Computed values

monoclinic MnV2S6 in C2/m
functional: optPBE-vdW
remark: doubtful: it includes the strain energy of another functional's geometry
ΔEf: -0.90 eV/atom

orthorhombic Sr3V2O5H2 in Immm
functional: DFT (PBEsol)
remark: not the ground state
ΔEf: -2.18 eV/atom

MoO2 in Fm-3m
functional: DFT (PBEsol)
ΔEf: -1.73 eV/atom
experiment: MoO2 (P21/c): formation enthalpy = -588.9 kJ/mol (298 K)

monoclinic Hf2Zr3TiFeSe2 in Cm
functional: r2SCAN meta-GGA
ΔEf: -0.62 eV/atom

orthorhombic NbPt2 in Immm
functional: HSE06 hybrid DFT
remark: doubtful: it includes the strain energy of another functional's geometry
ΔEf: -0.86 eV/atom

tetragonal NpOI in P4/nmm, 2D sheet, 1L nanosheet
functional: r2SCAN+D3(BJ)
ΔEf: -2.58 eV/atom

triclinic Au3GeSb in P-1
functional: vdW-DF2
remark: doubtful: it includes the strain energy of another functional's geometry
ΔEf: 0.21 eV/atom

rhombohedral Fe3GaAl in R-3m
functional: r2SCAN meta-GGA
remark: doubtful: it includes the strain energy of another functional's geometry
ΔEf: -0.07 eV/atom